First-principles data

We ran DFT-r2SCAN on the (11-20) facet of ordered InP0.5Sb0.5 [No. 156] (4.4 Å film) and found that its E_surf is 0.37 J m-2.

We ran DFT-PBEsol on a (001)-oriented slab of TaC (about 11 Å thick, with Zr for the outermost Ta) and found that its electron work function is 3.07 eV.